DFT results

Q: What does rev-vdW-DF2 give for an ordered monolayer of the thiol C7H8S (R-SH → RS* + ½ H2, R = benzyl) on clean W(110) (3.54 molecules per nm², 1 per cell)?
A: The mean number of adsorbate–substrate bonds is 3 per molecule and the average length of the bonds between the molecule's sulfur and surface tungsten is 2.46 Å.